Formula & Case & Method & Remark & Result \\
\hline
vacuum-separated ZrO$_2$ (110) slab containing 6 cation planes and constructed from the tetragonal structure (space group P42/nmc) & indices for (a, b, c) = (3.6, 3.6, 5.2) Å, 2 HF(ads) per 26 Å² on each side & r²SCAN+rVV10 & not checked against measurements & d_1,2 (cation layers numbered from the surface, mean of both surfaces) 2.549 Å; d_2,3 (cation layers numbered from the surface, mean of both surfaces) 2.537 Å; d_3,4 (cation layers numbered from the surface, mean of both surfaces) 2.543 Å \\
Pca2_1 HfO$_2$ (011) slab in vacuum (8 cation layers) & polar axis ∥ c, H$_2$O adsorbed on both sides (3 per side per 37 Å² cell), the positive side losing 1 H⁺ per cell to the negative side & r²SCAN+rVV10 & not checked against measurements & interlayer spacing between cation layers 1 and 2 (numbered from the positively polarized surface) 1.666 Å; interlayer spacing between cation layers 2 and 3 (numbered from the positively polarized surface) 1.828 Å; interlayer spacing between cation layers 3 and 4 (numbered from the positively polarized surface) 1.758 Å; interlayer spacing between cation layers 4 and 5 (numbered from the positively polarized surface) 1.786 Å; interlayer spacing between cation layers 5 and 6 (numbered from the positively polarized surface) 1.769 Å; interlayer spacing between cation layers 6 and 7 (numbered from the positively polarized surface) 1.801 Å \\
a free-standing (001) film of 6 cation layers cut from tetragonal (P42/nmc) Hf0.5Zr0.5O2 & indexed on a 3.6 × 3.6 × 5.2 Å cell, Hf and Zr in alternate planes, with 2 HCl taken up on each face per 26 Å² cell & r²SCAN+rVV10 & not checked against measurements & d_1,2 (cation layers numbered from the surface, mean of both surfaces) 2.563 Å; d_2,3 (cation layers numbered from the surface, mean of both surfaces) 2.592 Å; d_3,4 (cation layers numbered from the surface, mean of both surfaces) 2.592 Å \\
a free-standing (100) film of 6 cation layers cut from brookite (Pbca) TiO2 & indexed on a 9.2 × 5.4 × 5.1 Å cell, bare & r²SCAN+rVV10 & not checked against measurements & d_1,2 (cation layers numbered from the surface, mean of both surfaces) 2.282 Å; d_2,3 (cation layers numbered from the surface, mean of both surfaces) 2.219 Å; d_3,4 (cation layers numbered from the surface, mean of both surfaces) 2.342 Å \\
freestanding (0001)-oriented film of wurtzite ZnO (P63mc, 4 cation layers thick) & 2×2 cell, with 1 × (O²⁻ added on the positive face and O²⁻ taken off on the negative face) per 36 Å² cell & r²SCAN+rVV10 & not checked against measurements & interlayer spacing between cation layers 1 and 2 (numbered from the positively polarized surface) 2.604 Å; interlayer spacing between cation layers 2 and 3 (numbered from the positively polarized surface) 2.600 Å; interlayer spacing between cation layers 3 and 4 (numbered from the positively polarized surface) 2.608 Å \\
isolated slab of 10 cation layers cleaved from bulk α-Al$_2$O$_3$ (corundum, R$\bar{3}$c) along the (01$\bar{1}$2) plane & indices defined for lattice constants 4.8, 4.8, 13.0 Å, nothing adsorbed & r²SCAN+rVV10 & not checked against measurements & d_1,2 (cation layers numbered from the surface, mean of both surfaces) 1.277 Å; d_2,3 (cation layers numbered from the surface, mean of both surfaces) 2.116 Å; d_3,4 (cation layers numbered from the surface, mean of both surfaces) 1.399 Å; d_4,5 (cation layers numbered from the surface, mean of both surfaces) 2.058 Å; d_5,6 (cation layers numbered from the surface, mean of both surfaces) 1.414 Å \\
freestanding (0001)-oriented film of wurtzite GaN (P63mc, 2 cation layers thick) & 2×2 supercell, 3 F⁻ adsorbed on the positive surface and as many H⁺ on the negative surface per 35 Å² cell & r²SCAN+rVV10 & not checked against measurements & interlayer spacing between cation layers 1 and 2 (numbered from the positively polarized surface) 2.587 Å \\